DFT results

Task: estimate the optPBE-vdW result for a phosphorus atom occupying a sulfur lattice site (P_S) (site 1 of 3) in ordered GeSb₂S₁.₅Te₂.₅ (Cm) (site fraction 1/9) (remark: doubtful: it includes the strain energy of another functional's geometry).
Answer: substitution energy E_sub 1.00 eV

Q: What does r2SCAN give for a neutral missing gallium atom (v_Ga) (site 1 of 5) in Ga₅InP₄As₂ (Pm) (24 atoms per supercell, pure elements as reference) (remark: doubtful)?
A: The formation energy E_f is 4.15 eV.

Q: What does PBEsol give for a neutral Nb vacancy (14-fold site) in Nb3Ru4Al (P4/mmm) (32-atom cell, from the pure elements)?
A: The formation energy E_f is 1.41 eV.

Task: estimate the r2SCAN result for the (010) surface of Hf₃Co₂Ge₄ (C2/m) (6.0 Å thick film).
Answer: DOS near E_F (about ±0.2 eV) 0.475 states/eV per atom, spin polarisation near the Fermi level -6.01 % and max. atomic spin moment m_s 1.539 μB

Task: estimate the PBEsol result for the (100) surface of AgYSe₂ (P-42₁m) (16.6 Å thick film).
Answer: surface formation energy 0.60 J/m^2

Q: What does HSE12s give for the (100) surface of Au₆RhZr₂ (C2/m) (12.0 Å thick film) (remark: doubtful: it includes the strain energy of another functional's geometry)?
A: The surface formation energy is 1.31 J/m^2.

Task: estimate the OFR2 result for ordered Sr₃Sn₀.₅Ge₀.₅O (Imm2).
Answer: ΔH_f -1.55 eV per atom

Q: What does optPBE-vdW give for the (110) surface of ScY₂Mg (P4/mmm) (7.4 Å thick film)?
A: The E_vac − E_F is 3.35 eV.

Task: estimate the MACE-MPA-0 (machine-learned potential) result for Ag2HgGeSe3Te (Cm).
Answer: bulk modulus B 37 GPa

Task: estimate the PBEsol result for the (11-20) surface of CdZn3Se2Te2 (R3m) (10.5 Å film).
Answer: surface formation energy 0.32 J/m^2

Task: estimate the r2SCAN result for Al₈Nb₃Ti (Cm).
Answer: volume per atom 16.0 Å³/atom

Task: estimate the r2SCAN+D3(BJ) result for a nanosheet of ordered GaTe₀.₅S₀.₅ (P6₃mc) (1-layer).
Answer: energy of cleavage 0.27 J/m^2

Task: estimate the OFR2 result for Cl substituting for C (site 1 of 2) in Ti8C4N3O (R-3m) (1 in 8).
Answer: DOS near E_F (about ±0.4 eV) 0.375 states/eV per atom

Task: estimate the LDA result for a (10-10) film of ScCoGe (about 11 Å thick (on the ordered crystal's own axes), with Y for the outermost Sc).
Answer: DOS near E_F (about ±0.2 eV) 0.858 states/eV per atom

Q: What does LDA give for a neutral missing phosphorus atom (v_P) in LaSrPSe (R3m) (28 atoms per supercell, pure elements as reference) (remark: doubtful: it includes the strain energy of another functional's geometry)?
A: The formation energy E_f is 3.23 eV.

Q: What does r2SCAN give for an iodine atom occupying a tellurium lattice site (I_Te) (next to 3 Cu and 2 Ti) in a sheet of TiCu₂Te₃ (doped with 5.56% iodine)?
A: The z_max − z_min of the atomic positions is 3.806 Å, the doped-site bond distance d_avg, averaged over the 5 nearest neighbours is 2.862 Å and the per-atom area change ΔA/A_0 is 0.439 %.

Q: What does PBEsol give for Al₄CuAgNi (Pm)?
A: The ΔH_f is -0.15 eV per atom.

Q: What does LDA give for Mo₂VC₂ (R-3m)?
A: The DOS near E_F (about ±0.2 eV) is 0.547 states/eV per atom.

Task: estimate the MVS result for ordered NbSnTe₁.₅S₁.₅Se (Cm).
Answer: DOS near E_F (about ±0.4 eV) 0.384 states/eV per atom

Q: What does vdW-DF-cx give for a neutral missing phosphorus atom (v_P) (site 1 of 3) in Al₅InP₃Sb₃ (P3m1) (48 atoms per supercell) (remark: doubtful)?
A: The total spin magnetic moment of the cell is 0.240 μB and the max. atomic spin moment m_s is 0.015 μB.

Q: What does HSE06 give for a neutral missing tantalum atom (v_Ta) (site 1 of 3) in ordered Ta₁.₅Nb₀.₅TiC₃ (P3m1) (48 atoms per supercell)?
A: The DOS near E_F (about ±0.4 eV) is 0.220 states/eV per atom.

Q: What does MS1 give for the (100) surface of MoTi₄ (I4/m) (3.6 Å thick film)?
A: The E_vac − E_F is 3.58 eV.

Task: estimate the optB88-vdW result for NiZnAu₁₂Nb₂ (I4/mmm) (remark: doubtful: it includes the strain energy of another functional's geometry).
Answer: alloy formation enthalpy from the P4/mmm parent compounds NbAu₆Ni and NbAu₆Zn -0.680 meV per atom

Q: What does PBEsol give for Fe substituting for Ru in TiTa3RuCo7 (R3m) (1 in 4)?
A: The DOS near E_F (about ±0.4 eV) is 1.396 states/eV per atom, the spin polarisation near the Fermi level is -8.37 % and the max. atomic spin moment m_s is 1.095 μB.